r²SCAN run on Ni2Zn2Al (I4/mmm, No. 139) finished: net spin moment = 0.0 μB per atom
r²SCAN run on alumotantite (aluminum orthotantalate) finished: net spin moment = 0.0 μB per atom
r²SCAN run on Sc2Mg2Cd3Zn (P-4m2, No. 115) finished: net spin moment = 0.0 μB per atom
GGA-PBEsol run on LiMgB (F-43m, No. 216) finished: net spin moment = 0.0 μB per atom
r2SCAN+rVV10 run on Pd5Hg3 (Cmmm, No. 65) finished: net spin moment = 0.0 μB per atom
r2SCAN+rVV10 run on Ti2Ga3 (P4/m, No. 83) finished: net spin moment = 0.0 μB per atom
r²SCAN run on NaZn2AlTe4 (I-4) finished: net spin moment = 0.0 μB per atom
r2SCAN+rVV10 run on Cs2TlBi (Fm-3m) finished: net spin moment = 0.0 μB per atom